{"formula": "substrate-free ZrO2 film 6 cation layers thick, cut parallel to the (100) plane of the non-polar Pbcn crystal", "case": "indexed on a 5.0 × 5.6 × 5.2 Å cell, at +1.5% biaxial strain, bare", "xc": "HSE06 on r2SCAN+rVV10 geometries", "remark": "not checked against measurements; the Pbcn crystal isn't quite a minimum; the k-mesh can miss a band edge", "electron affinity (from the bulk band edge, mean of both faces) [eV]": 2.41}
{"formula": "fragmentation of gaseous HCS⁺ to CH⁺ and a neutral S atom", "xc": "ωB97M-V//ωB97X-D3(BJ)", "remark": "not checked against measurements", "dissociation energy at 0 K [eV]": 9.13}
{"formula": "ion-pair process e⁻ + W(CO)4(PH3) → [W(CO)3(PH3)]⁻ + [CO]⁺ + e⁻ (gas phase)", "xc": "r2SCAN-D4//ωB97X-D3(BJ)", "remark": "not checked against measurements", "thermochemical threshold energy at 0 K [eV]": 14.31}
{"formula": "SiO2(101) (α-cristobalite, single SiOH: 4.9 nm⁻²)", "case": "C atom (in C4H9AlO; bonded to 3 H and C; one of 2 alike) of the adsorbed product of the step O-AlMe(OiPr)* + H → O-Al(OiPr)(CH2)* + H2 (earlier: AlMe2(OiPr) monomer binds at O-H and loses Me as CH4), coverage 0.61 per nm²", "xc": "r2SCAN ΔSCF on r2SCAN+rVV10 geometries", "remark": "not checked against measurements; the product may have lower forms", "core-level C 1s binding-energy shift (relative to C bonded to 3 H and C in gaseous AlMe2(OiPr)) [eV]": -0.40, "initial-state part of the C 1s shift (relative to C bonded to 3 H and C in gaseous AlMe2(OiPr)) [eV]": 0.29, "final-state (screening) part of the C 1s shift (relative to C bonded to 3 H and C in gaseous AlMe2(OiPr)) [eV]": -0.69}
{"formula": "gaseous SiF(NMe2)3", "case": "name: tris(dimethylamino)fluorosilane", "xc": "ωB97M-V without VV10//ωB97X-D3(BJ)", "remark": "not checked against measurements", "mean static electronic polarizability [Å³]": 18.5}
{"formula": "single Au atom on free-standing graphene with a 3-atom vacancy cluster (trivacancy)", "case": "where it lands", "xc": "r2SCAN+rVV10", "Bader charge of Au [e]": 0.53, "Hirshfeld moment of Au [μB]": 0.04, "net spin moment [μB]": 1, "shortest Au-C distance [Å]": 1.95}
{"formula": "diffusion of the Si self-interstitial along the (211) twin boundary in C11b MoSi2", "xc": "PBEsol", "remark": "not checked against measurements", "migration barrier (along [1-20]) [eV]": 0.95, "migration barrier (along [21-5]) [eV]": 0.95, "migration barrier in the easiest direction minus the bulk's [eV]": 0.54, "migration barrier in the easiest direction minus the bulk's, plus the segregation energy [eV]": -3.44}
{"formula": "CF3C(O)2CHC(O)CF2O* dissociation to CF3C(O)2CHC(O)CFO* + F* at the (111) surface of copper", "xc": "optB88-vdW//rev-vdW-DF2", "remark": "not checked against measurements", "reaction energy (each species adsorbed separately) [eV]": -0.67}
{"formula": "gaseous TiF4(NMe3)", "case": "name: tetrafluoro(trimethylamine)titanium", "xc": "binary-encounter-Bethe (BEB) theory on Hartree-Fock orbitals with an ωB97M-V threshold", "remark": "not checked against measurements; Hartree-Fock's electronic state may differ from DFT's", "total electron-impact ionization cross section at 12 eV [Å²]": 0.126, "total electron-impact ionization cross section at 15 eV [Å²]": 0.433, "total electron-impact ionization cross section at 20 eV [Å²]": 2.56, "total electron-impact ionization cross section at 30 eV [Å²]": 7.68, "total electron-impact ionization cross section at 50 eV [Å²]": 13.0, "total electron-impact ionization cross section at 70 eV [Å²]": 14.9}
{"formula": "H_i⁺ bonded to O at the 180° domain boundary on the (010) plane in polar Pca2₁ HfO2", "case": "with the tetragonal pattern reversed and the polar layers in register, which is locally Pbca, charge +1, defect at (0.25, 0.75, 0.25) of the non-polar parent's cell, 3-fold O site, one defect per 53 Å² of wall", "xc": "r2SCAN+rVV10", "remark": "not checked against measurements; uncorrected for its images' field, which can attract the wall", "binding energy to the wall (positive if they attract) [eV]": 0.012, "size of its energy difference between the two domains [eV]": 0.000}
{"formula": "monoclinic hafnium oxide", "case": "As_O center, on the O site with 3 Hf neighbours at a mean 2.08 Å, net spin 0 μB at charge +3 and 1 μB at charge +2, in a metastable form at charge +3", "xc": "HISS", "remark": "it has rearranged away from the named sites; one charge is never the lowest (negative U); such values missed their lab check", "relaxation energy (charge +3, from the geometry of charge +2) [eV]": 1.65, "Huang Rhys factor (charge +3, from the geometry of charge +2)": 40, "effective phonon energy (charge +3, along the +3/+2 configuration coordinate) [meV]": 38, "relaxation energy (charge +2, from the geometry of charge +3) [eV]": 1.92, "Huang Rhys factor (charge +2, from the geometry of charge +3)": 69, "effective phonon energy (charge +2, along the +3/+2 configuration coordinate) [meV]": 25}
{"formula": "H-covered Al(100) at a coverage of 25.1 H atoms/nm², starting from the clean surface", "case": "1.27 nm² cell", "xc": "r2SCAN+rVV10", "remark": "a rebuilt layer, which a real surface needn't reach", "mean Bader charge before the modification (surface Al bonded to 3 H of the added atoms) [e]": 0.00, "mean Bader charge after the modification (surface Al bonded to 3 H of the added atoms) [e]": 1.36, "mean length of the intact back bonds to Al before the modification (surface Al bonded to 3 H of the added atoms) [Å]": 2.840, "mean length of the intact back bonds to Al after the modification (surface Al bonded to 3 H of the added atoms) [Å]": 2.922}